According to DFT (LDA), monoclinic Ge2PtS3Se3 (Cm, No. 8) (remark: doubtful: it includes the strain energy of another functional's geometry) has an alloy formation enthalpy from the C2/m parent compounds Ge2PtS6 and Ge2PtSe6 of 13.45 meV atom⁻¹.